Crystal & Space group & Theory & Remark & Formation energy referenced to the Pnma phases of NbCoSi and MoCoSi [meV/atom] \\
\hline
orthorhombic Co$_{2}$MoNbSi$_{2}$ & #31 & TM & doubtful: it includes the strain energy of another functional's geometry & -5.044 \\